Formula & Symmetry & Method & Strongest infrared line [cm-1] & Strongest infrared line's intensity [km/mol] & Total infrared intensity [km/mol] & Highest polar longitudinal frequency [cm-1] \\
\hline
orthorhombic CdC10N2H8I2 & Cmmm & r²SCAN+rVV10 and r²SCAN & 1639 & 352 & 1684 & 3205 \\
monoclinic KPrP4O12 & P21 & DFT (r2SCAN) & 897 & 1461 & 13318 & 1328 \\
trigonal TaNbVO6 & P-31c & r²SCAN+U and HSE06 & 562 & 2955 & 17465 & 782 \\
BaZnCr2O8 & R-3 & DFT (r2SCAN) & 907 & 3782 & 6565 & 988 \\
monoclinic BaTeO4 & P21/c & DFT (r2SCAN) & 334 & 379 & 3345 & 780 \\
monoclinic NbO2F & Cc & DFT (r2SCAN) & 572 & 2300 & 8765 & 1030 \\
Cs2Ag2ZrTe4 & C222 & r²SCAN+rVV10 and r²SCAN & 227 & 129 & 499 & 237 \\
Na2Mn2Se3 & C2/c & r²SCAN and HSE06 & 219 & 180 & 1070 & 262 \\
monoclinic Cu2CdSiTe2S2 & C2 & DFT (r2SCAN) & 464 & 554 & 1950 & 483 \\
pyrochlore In2Ru2O7 & - & PBEsol+U & 615 & 5416 & 10964 & 707 \\
OI-HfO2 & - & DFT (r2SCAN) & 345 & 622 & 3108 & 783 \\
triclinic CaCo3(CO3)4 & P1 & r²SCAN+U and HSE06 & 1412 & 5070 & 16321 & 1607 \\